Simulation summary

| crystal | space group | theory | calculated G0W0 band gap without excitonic effects [eV] |
|---|---|---|---|
| ordered In0.5Ga0.5N | I-42d, #122 | G₀W₀@r2SCAN, before the exciton | 1.49 |